DFT results

Within ωB97X-D3(BJ), the transition state of the gas-phase reaction Hf(CH3)2Cp2 + Si(OH)(NH2)3 → Hf(OSi(NH2)3)(CH3)2Cp + CpH (singlet path; second reactant: a molecular model of a silanol on nitride; surface modeled: silicon nitride) is found to have an abs(ν_imag) of 1298 cm-1 and a total Hirshfeld charge of the reactant 1 fragment of -0.01 e.

the transition state for gas-phase ligand exchange between SiH(CH3)3 and AlH3 to give SiH2(CH3)2 and AlH2(CH3) (singlet PES) was studied in ωB97X-D3(BJ), where its abs(ν_imag) equals 294 cm-1, its additional inter-reactant Si–Al bond distance equals 2.65 angstrom, its Mayer bond order of the additional Si–Al bond between the two reactants equals 0.30 and its total Hirshfeld charge of the reactant 1 fragment equals 0.09 e.